formula  system  theory  remark  ΔE_mix vs. isostructural 2D Bi2Te2Se and 2D Bi2Te2S [meV/atom]
Bi6Te6Se2S  sheet  PET-OMAD-S (machine-learned potential)  doubtful: the cell and its end members may not have kept one structure  1.932